Q: What does PBEsol on HSE06 geometries give for N on O's site next to N on O's site in α-Al2O3 in R-3c (charge +2, spin 1, about C1 symmetry, nucleus: Al with 5 O at 1.84 to 1.97 Å and 1 N at 2.05 Å, 2.05 Å from the atom with the most spin)?
A: The e²qQ/h of ²⁷Al is 4.16 MHz and the spin density integrated over the atom's Voronoi cell is 0.036 electrons.

Q: What does PBE0-D3(BJ)//ωB97X-D3(BJ) give for electron attachment to an isolated SiCl3(OCH2CF3) molecule with dissociation into neutral SiCl3 and the OCH2CF3⁻ anion (remark: not checked against measurements)?
A: The thermochemical threshold at 0 K is 2.38 eV.

Q: What does ωB97M-V/C-PCM//B3LYP-D4 give for the aqueous cleavage of the Si-H bond of Si(SiH3)3-H (a cluster model of silicon) by two HF (3 further explicit waters, etchant at 1 mol/L, its parts already together, direct path with no adduct) (remark: this method missed its lab check)?
A: The free energy of the pre-reaction complex with respect to the isolated reactants at 25 °C is 40.8 kJ mol⁻¹, the free energy barrier measured from the isolated reactants at 25 °C for forming Si–F and breaking Si–H with 5 H transfers is 114.1 kJ mol⁻¹ and the ΔG of the product complex vs. separated reactants (25 °C) is -16.3 kJ mol⁻¹.

Q: What does RPBE give for the Mo adatom on pseudomorphic 2 ML Cu/Co(0001) (remark: the added element's arrangement is assumed)?
A: The closest Cu separation at the diffusion saddle point (lowest-barrier hop) is 2.58 Å, the adatom z coordinate at the saddle point of the easiest hop, with the clean surface's topmost atom at z = 0 is 2.08 Å, the Bader partial charge at the lowest-barrier hop's transition state is 0.39 e and the unsigned Hirshfeld spin moment of the adatom in the transition state for the easiest hop is 3.99 Bohr magnetons.

Q: What does r²SCAN+rVV10 give for polar orthorhombic (Pca21) HfO2 with Gd on 6.25% of the cation sites and compensating vacancies on 1.56% of the O sites ((111) film at 0% biaxial strain, one quasi-random Hf30Gd2O63 cell)?
A: The Q_Bader(Gd), mean is 2.20 e, the Q_Bader(Hf), mean is 2.73 e and the Q_Bader(O), mean is -1.37 e.

Q: What does harmonic transition-state theory on r²SCAN+rVV10//rev-vdW-DF2 give for the reaction Al(EtCp)* → Al* + (EtCp)* on Al/Co-terminated CoAl(110) (remark: the same calculation in rev-vdW-DF2 missed its lab check on barriers; DFT didn't follow the whole path; the slab's lower magnetic state isn't used)?
A: The log10 of the rate constant of the forward reaction in s⁻¹ at 200 °C is 1.8, the log10 of the rate constant of the forward reaction in s⁻¹ at 300 °C is 3.6, the log10 of the rate constant of the forward reaction in s⁻¹ at 400 °C is 4.9, the common logarithm of the rate constant of the back reaction in s⁻¹ per site, at 300 °C and unit coverages is 7.6 and the log10 of the probability of reaction per surface impingement from the gas at 300 °C is 0.0.

Q: What does r²SCAN with half a core hole give for an O atom (neighbours Ga at 1.88 Å (which has 4 O), Ga at 2.02 Å (5 O), In at 2.17 Å (6 O)) in non-crystalline In–Ga–Zn oxide with [In]:[Ga]:[Zn] = 1:3:2 (defect-free, quenched sample 3, 1 eV broadening, energy scale calibrated to ZnO's measured peak) (remark: not checked against measurements; a learned potential made the glass)?
A: The absolute height of the 1st of 2 peaks in the oxygen K-edge absorption spectrum is 1.23 Mb and the oxygen K-edge photoabsorption cross section at peak 2 of 2 is 0.93 Mb.

Task: estimate the DFT (r2SCAN) result for an O vacancy (charge +1; the missing O was bonded to 1 In, 1 Ga and 1 Zn; nearest metals Ga at 1.5 Å, Zn at 2.0 Å, In at 2.4 Å, Zn at 3.0 Å and In at 3.6 Å) in amorphous InGaZnO4 of low density (5.24 g/cm³) (remark: not checked against measurements; a learned potential made the glass; this form is never the stable one in HSE06).
Answer: root-mean-square width of the entire electron spin resonance spectrum arising from indium, gallium and hydrogen hyperfine interactions 62.0 mT, standard deviation of the complete electron paramagnetic resonance line shape from hyperfine coupling to all indium, gallium and hydrogen nuclei but the single largest contributor 14.6 mT and spin participation ratio (as a fraction of a cell of about 170 atoms) 0.043

Q: What does PBEsol on HSE06 geometries give for Pt replacing Ga in gallium nitride (GaN) (charge 0, spin 3/2, about C3v symmetry, nucleus: Ga with 4 N at 1.95 to 1.96 Å, 5.17 Å from the atom with the most spin) (remark: the isotropic part lacks core polarization)?
A: The ⁶⁹Ga isotropic hyperfine coupling is -1.97 MHz and the axial hyperfine coupling constant b of ⁶⁹Ga (with A∥ = a + 2b) is 0.17 MHz.

Q: What does HSE06-D3//r²SCAN+rVV10 give for MoCl5 adsorbed on β-Si3N4(0001) with 6.0 NH2 and 6.0 NH per nm² (coverage 0.67 per nm², intact) (remark: not checked against measurements; the program warned about an electronic state; the gap nearly closes, so it's sensitive to the cell and method)?
A: The energy of adsorption, negative when adsorption is favorable is -1.54 eV.

Task: estimate the B2GP-PLYP-D3(BJ)//ωB97X-D3(BJ) result for the gas-phase dissociative ionization e⁻ + RuMe3 → RuMe2 + CH3⁺ + 2 e⁻ (remark: not checked against measurements).
Answer: thermochemical threshold at 0 K 12.24 eV

Q: What does B2GP-PLYP-D3(BJ)//ωB97X-D3(BJ) give for the gas-phase ion-pair formation e⁻ + InMe2(dmae) → InMe2⁻ + dmae⁺ (rearranged) + e⁻ (dmae: 2-dimethylaminoethoxo) (remark: not checked against measurements)?
A: The thermochemical threshold at 0 K is 7.71 eV.